Simulation summary

| compound | system | functional | remark | ICOHP_avg(S–Ir) for fcc-hollow S adatoms each bound to 3 Ir [eV] | mean sulfur–iridium bond order from ICOBI for added sulfur bound to 3 iridium atoms in a face-centered cubic hollow site |
|---|---|---|---|---|---|
| initially bare Ir(111), after adsorbing 1.3 S per nm² | 0.76 nm² cell | r²SCAN+rVV10 | from a provisional projection | -3.48 | 0.56 |